First-principles data

CSn<sub>2</sub>Pb in Pmn2<sub>1</sub>, #31 was studied in rev-vdW-DF2, where its electronic DOS in a window of about ±0.4 eV centered on the Fermi energy equals 0.406 states/eV per atom.
DyAgCu<sub>4</sub> intermetallic in F-43m, #216 was studied in HISS (remark: doubtful), where its electronic DOS in a window of about ±0.4 eV centered on the Fermi energy equals 0.670 states/eV per atom and its spin polarization around the Fermi energy equals -37.87 %.
Within DFT-PBEsol, the V<sub>Nb</sub><sup>0</sup> defect in lanthanum niobium silicide LaNbSi<sub>3</sub> in P6<sub>3</sub>/mmc, #194 (30-atom host supercell) is found to have an electronic DOS in a window of about ±0.4 eV centered on the Fermi energy of 0.421 states/eV per atom.
Within DFT-r2SCAN, the In<sub>Rh</sub><sup>0</sup> defect in Zr<sub>2</sub>Rh<sub>2</sub>In intermetallic in P4/mbm, #127 (30-atom host supercell) is found to have an electronic DOS in a window of about ±0.4 eV centered on the Fermi energy of 0.572 states/eV per atom.
Within DFT-PBEsol, the Rh<sub>Si</sub><sup>0</sup> defect in europium rhodium aluminum silicide EuRhAl<sub>4</sub>Si<sub>2</sub> in P4/mmm, #123 (32-atom host supercell) is found to have an electronic DOS in a window of about ±0.4 eV centered on the Fermi energy of 0.774 states/eV per atom, a spin polarization around the Fermi energy of 60.67 %, a net spin magnetic moment per cell of 27.31 Bohr magnetons and a largest single-site spin moment (m<sub>max</sub>) of 6.705 Bohr magnetons.
The Zn<sub>Ag</sub> defect in Ag<sub>2</sub>V<sub>3</sub>S<sub>6</sub>Te in P-62m, #189 (substituted fraction x = 1/6) was studied in r²SCAN+SOC, where its electronic DOS in a window of about ±0.4 eV centered on the Fermi energy equals 0.358 states/eV per atom.
The Zr<sub>La</sub> defect in LaYSbBi in R3m, #160 (25% Zr doping) was studied in r²SCAN+SOC, where its electronic DOS in a window of about ±0.4 eV centered on the Fermi energy equals 0.302 states/eV per atom.
The Pt<sub>i</sub><sup>0</sup> defect in Sc<sub>6</sub>PtBi<sub>2</sub> intermetallic in P31m, #157 (27-atom host supercell) was studied in MS-PBEl, where its electronic DOS in a window of about ±0.4 eV centered on the Fermi energy equals 0.920 states/eV per atom.
Within DFT-r2SCAN, L21 TiMn<sub>2</sub>Al (remark: doubtful) is found to have an electronic DOS in a window of about ±0.4 eV centered on the Fermi energy of 0.749 states/eV per atom, a spin polarization around the Fermi energy of -16.47 % and a largest single-site spin moment (m<sub>max</sub>) of 2.769 Bohr magnetons.
Ni substituting for Ru (next to 1 Ag, 7 Al, 2 Co and 4 Ru) in Ru3CoAgAl5 in Cm (1 in 9) was studied in DFT-HSE06, where its electronic DOS in a window of about ±0.4 eV centered on the Fermi energy equals 0.233 states/eV per atom, its spin polarization around the Fermi energy equals 0.18 %, its net spin magnetic moment per cell equals 9.338 Bohr magnetons and its largest single-site spin moment (m<sub>max</sub>) equals 2.474 Bohr magnetons.
Within DFT-PBEsol, the Li<sub>Mg</sub> defect in Ca<sub>4</sub>MgAu intermetallic in F-43m, #216 (substituted fraction x = 1/4) is found to have an electronic DOS in a window of about ±0.4 eV centered on the Fermi energy of 0.935 states/eV per atom.
PdAu<sub>2</sub>In intermetallic in I-4m2, #119 was studied in DFT-PBEsol, where its electronic DOS in a window of about ±0.4 eV centered on the Fermi energy equals 0.353 states/eV per atom.